Simulation summary

the Bethe-Salpeter equation (on r2SCAN's bands, from G0W0's gap) predicts that hexagonal Be₃WN₄ in P6₃mc (gap: G0W0) has a computed excitation energy of the lowest bright exciton (using the G0W0 quasiparticle gap) of 4.45 eV.